Benchmark for (NH4)2SeBr6 (Fm-3m)

Density
- calculated, r2SCAN+rVV10: 3.51 g/cm³
- expt.: 3.326 g/cm³ (298 K)